DFT results

- cyclo[CH2CH2CH2CHCH2CH2CHCH] adsorbed on Si-terminated PtSi(011) (axes b < a < c): rev-vdW-DF2 (remark: this method missed its lab check) E_form using CH4 gas and H2 gas as references 5.40 eV
- gas-phase reaction TeH(tBu) → TeH2 + Me2C=CH2: ωB97M(2)//PBE0-D3(BJ) (remark: not checked against measurements) ΔH_rxn at 298 K 83.3 kJ/mol
- gas-phase dissociative electron attachment e⁻ + ZnMe(OAc) → ZnMe + OAc⁻: PBE0-D3(BJ)//ωB97X-D3(BJ) (remark: not checked against measurements) thermodynamic threshold (T = 0 K) 1.30 eV
- amorphous InGaZnO4 of low density (4.75 g/cm³), O atom (bonded to 4 Zn; 3.78 Å from the defect) at interstitial H (charge +1; as a hydroxyl; nearest metals In at 2.6 Å, In at 2.7 Å, Zn at 3.0 Å, Zn at 3.6 Å and Zn at 3.8 Å): LAK on r2SCAN geometries (remark: such values missed their lab check; a learned potential made the glass) ¹⁷O quadrupolar coupling constant C_Q 1.71 MHz